Simulation summary

DFT-PBEsol run on SrAg₂GaIn (No. 44) finished: formation energy from the elements = -0.31 eV atom⁻¹
DD-r²SCANH run on SrPtO₃ (No. 63) finished: calculated minimum direct band gap = 2.863 eV
r²SCAN+D3(BJ) run on ordered Al₀.₅In₀.₅P₀.₂₅As₀.₂₅Sb₀.₅ (No. 42), -2% uniaxial strain along [100] finished: mean atomic volume = 27.3 Å^3/atom
r²SCAN+D3(BJ) run on Bi3AsO4F4 (P1) finished: electron effective mass = 0.68 m_0